Simulation summary

Calculations on the formation of Ru* and F* from RuF* on the Ru(0001) surface with I preadsorbed at an areal density of 5.9 nm⁻² (supercell area of 1.02 nm²) with rev-vdW-DF2 (remark: this method puts whole depositions too far uphill) yield a reaction energy with each species adsorbed separately of 0.00 eV.
Calculations on the conversion of adsorbed MoO(C2H5)Cl2 and adsorbed hydrogen into adsorbed MoOCl2 and adsorbed C2H6 on Mo(110) with RPBE//rev-vdW-DF2 (remark: this method puts whole depositions too far uphill) yield a reaction energy with each species adsorbed separately of -0.05 eV.